First-principles data

gaseous CoI(CO)⁺, quartet, cation of: carbonyliodocobalt | ωB97X-D3(BJ) (remark: a ground state's spin is unsure) | Co-I distance: 2.387 Å | Co-C distance: 2.026 Å | C-Co-I angle: 179 degrees